Computed values

H adatom on Mo(321) precovered with 10.8 H atoms per nm², lateral cell area: 1.11 nm² / rev-vdW-DF2 / net Bader charge on the adsorbate: -0.41 e / work function change on adsorption: 0.01 eV / highest harmonic wavenumber of the adsorbate: 1137 cm-1
adsorption structure of Cl2 on bare, non-hydroxylated β-Ga2O3(010), non-dissociative adsorption, θ = 0.73 nm⁻² / r2SCAN+rVV10 (remark: the surface is metastable, as it has a lower form; at best metastable, as a reacted form is lower in r2SCAN+rVV10) / net Bader charge on the adsorbate: -0.11 e / vacuum level shift on adsorption: -0.02 eV
CF3(ads) on surface-fluorinated monoclinic-phase HfO2(-111) with 18.3 F per 100 Å², non-dissociative adsorption, θ = 0.76 nm⁻² / r2SCAN+rVV10 (remark: the surface is metastable, as it has a lower form) / net Bader charge on the adsorbate: 0.00 e / vacuum level shift on adsorption: -0.19 eV / magnitude of the adsorbate's Hirshfeld spin moment: 0.99 μB
SiH2I2 on O-terminated TiN(111), with 1 ML O in the next-layer N sites and 1/3 of the O atoms capped by H, non-dissociative adsorption, θ = 1.08 nm⁻² / r2SCAN+rVV10 (remark: an idealized termination) / net Bader charge on the adsorbate: 0.06 e / work function change on adsorption: 0.05 eV
W(CO)6 adsorbed on OH-terminated amorphous SiO2 (4.1 OH nm⁻²), non-dissociative adsorption, θ = 0.69 nm⁻² / r2SCAN+rVV10 (remark: one small patch, and a learned potential made the glass; the surface is metastable, as it has a lower form) / net Bader charge on the adsorbate: 0.00 e / vacuum level shift on adsorption: 0.08 eV
CCHOH adsorbate on Ru(0001) / rev-vdW-DF2 / net Bader charge on the adsorbate: -0.43 e / work function change on adsorption (one adsorbate per 1.02 nm²): -0.10 eV / highest harmonic wavenumber of the adsorbate: 3398 cm-1
Si(OEt)4 adsorbed on β-Si3N4(0001) with 6.0 NH2 and 6.0 NH per nm², non-dissociative adsorption, θ = 0.67 nm⁻² / r2SCAN+rVV10 / net Bader charge on the adsorbate: -0.02 e / vacuum level shift on adsorption: -0.10 eV
Si2H6 adsorption on hydroxylated hexagonal La2O3(0001), OH coverage 10.0 nm⁻², non-dissociative adsorption, θ = 0.83 nm⁻² / r2SCAN+rVV10 (remark: one of several forms of this termination; the surface is metastable, as it has a lower form; some Bader basins are ill defined) / net Bader charge on the adsorbate: -0.02 e
acetic acid adsorbed on bare bixbyite In2O3(111), coverage 0.56 per nm², intact / r2SCAN+rVV10 (remark: at best metastable, as a reacted form is lower in r2SCAN+rVV10) / net Bader charge on the adsorbate: -0.16 e / vacuum level shift on adsorption: 0.19 eV
TaF5-adsorbed hydroxylated m-ZrO2 (-111) surface, 4.5 bridging OH groups/nm², non-dissociative adsorption, θ = 0.75 nm⁻² / r2SCAN+rVV10 (remark: a bond of the surface opens) / net Bader charge on the adsorbate: -0.34 e / vacuum level shift on adsorption: 0.88 eV
atomic Mo adsorbed on Si-terminated tetragonal MoSi2(112) precovered with 12.1 O per nm², 1.24 nm² cell / rev-vdW-DF2 (remark: the surface itself rearranges; the layer rearranges into a higher form than its reference, and a lower one may exist; an adsorbed atom has sunk below the surface; the layer has a lower arrangement that the search missed; may include a further rebuilding of the surface) / net Bader charge on the adsorbate: 0.58 e / work function change on adsorption: -0.02 eV / highest harmonic wavenumber of the adsorbate: 253 cm-1
NH2N adsorbate on Rh(211) / rev-vdW-DF2 / net Bader charge on the adsorbate: -0.19 e / work function change on adsorption (one adsorbate per 1.07 nm²): -0.46 eV / highest harmonic wavenumber of the adsorbate: 3450 cm-1
CCHCO adsorbate on Cu(111) / rev-vdW-DF2 / net Bader charge on the adsorbate: -0.40 e / work function change on adsorption (one adsorbate per 0.9 nm²): -0.54 eV / highest harmonic wavenumber of the adsorbate: 3027 cm-1
AlH(acac) adsorbed on Al-terminated RuAl(100), acac: acetylacetonate / rev-vdW-DF2 / net Bader charge on the adsorbate: -1.16 e / work function change on adsorption (one adsorbate per 1.07 nm²): 0.23 eV / highest harmonic wavenumber of the adsorbate: 3053 cm-1
Hf(HI)(NH)I3 adsorbed on Hf/N-terminated HfN(100) / rev-vdW-DF2 (remark: the program warned about an electronic state; some starts fell apart, so it may be short-lived) / net Bader charge on the adsorbate: -1.09 e / work function change on adsorption (one adsorbate per 1.03 nm²): 0.41 eV / highest harmonic wavenumber of the adsorbate: 3419 cm-1
SiI adsorbed on the Co/Si termination of CoSi(100) / rev-vdW-DF2 (remark: some starts fell apart, so it may be short-lived) / net Bader charge on the adsorbate: -0.01 e / work function change on adsorption (one adsorbate per 1.17 nm²): 0.18 eV / highest harmonic wavenumber of the adsorbate: 256 cm-1
ClF3 adsorbed on hydroxylated wurtzite ZnO(10-10), with 3.0 terminal OH, 3.0 bridging OH and 3.0 H2O per nm², non-dissociative adsorption, θ = 0.75 nm⁻² / r2SCAN+rVV10 (remark: partly dissociated, with a bond stretched by over 18%; at best metastable, as a reacted form is lower in r2SCAN+rVV10; a bond of the surface opens) / net Bader charge on the adsorbate: -0.47 e / vacuum level shift on adsorption: 0.74 eV
aniline adsorbed on Ge(100)-(2×1), with one H on each dimer atom, non-dissociative adsorption, θ = 0.78 nm⁻² / r2SCAN+rVV10 / net Bader charge on the adsorbate: 0.00 e / vacuum level shift on adsorption: -0.02 eV
CF/Si(100)-p(2×2), clean surface with buckled dimers, non-dissociative adsorption, θ = 0.85 nm⁻² / r2SCAN+rVV10 (remark: at best metastable, as a reacted form is lower in r2SCAN+rVV10) / net Bader charge on the adsorbate: -1.52 e / vacuum level shift on adsorption: 0.09 eV / magnitude of the adsorbate's Hirshfeld spin moment: 0.62 μB
SiIOC(CH3)(CHC(CH3)(O))* on mixed Ni/Si-terminated NiSi(111) / rev-vdW-DF2 / net Bader charge on the adsorbate: -2.48 e / work function change on adsorption (one adsorbate per 1.16 nm²): -0.04 eV / highest harmonic wavenumber of the adsorbate: 3056 cm-1
SF6 on an initially clean (100) surface of MgO, non-dissociative adsorption, θ = 0.71 nm⁻² / r2SCAN+rVV10 / net Bader charge on the adsorbate: -0.05 e / vacuum level shift on adsorption: -0.12 eV
adsorption system of BCl3 on hydroxylated Al2O3(0001) (α phase), 15.3 bridging OH nm^-2, non-dissociative adsorption, θ = 0.73 nm⁻² / r2SCAN+rVV10 (remark: a bond of the surface opens) / net Bader charge on the adsorbate: 0.01 e / vacuum level shift on adsorption: 1.22 eV
Si(nPr)Cl3 adsorbed on Co(0001), with a full layer of H in fcc hollows, coverage 1.19 per nm², intact / r2SCAN+rVV10 / net Bader charge on the adsorbate: -0.02 e / work function change on adsorption: 0.12 eV / magnitude of the adsorbate's Hirshfeld spin moment: 0.00 μB
CO2 adsorption complex on an isolated two-dimensional WSe2 single layer, non-dissociative adsorption, θ = 0.66 nm⁻² / r2SCAN+rVV10 / net Bader charge on the adsorbate: -0.03 e / vacuum level shift on adsorption: -0.01 eV
CH2CHCH2 adsorbate on Ir(211) / rev-vdW-DF2 / net Bader charge on the adsorbate: -0.07 e / work function change on adsorption (one adsorbate per 1.09 nm²): -0.67 eV / highest harmonic wavenumber of the adsorbate: 3080 cm-1